Formula & Case & Method & net Bader charge of the adsorbate [e] & Adsorption-induced change in vacuum level, ΔE_vac [eV] \\
\hline
AlHMe2 adsorbed on Si(111), with one H on each top Si atom & coverage 0.87 per nm², intact & r2SCAN+rVV10 & 0.05 & 0.11 \\